| formula | system | theory | remark | solute segregation energy to the lowest-energy site from a substitutional site in bulk Cu (negative if bound) [eV] |
|---|---|---|---|---|
| Zr at the Σ5 (001) twist grain boundary in fcc Cu | one impurity atom per 0.64 nm² | RPBE | the same calculation in r2SCAN missed its lab check | -0.71 |